{"formula": "Mg2Ga2S2Se3", "sg": "P-3m1", "xc": "rVV10", "remark": "doubtful: the gap is so narrow that the bands may be inverted", "mean electron effective mass [electron masses]": 0.11}